First-principles data

Q: What does r2SCAN on HSE06 geometries give for B(N) in hexagonal BN (at the measured lattice, charge +1, spin 1/2, about C1 symmetry, nucleus: B with 3 B at 1.69 to 1.83 Å and 1 N at 1.77 Å, part of the defect and with the most spin) (remark: the state is in doubt; in a test radical the isotropic part was over 25% off the all-electron value)?
A: The ¹¹B isotropic HFCC is 45.9 MHz and the ¹¹B anisotropic hyperfine constant b (A∥ = a + 2b) is 34.0 MHz.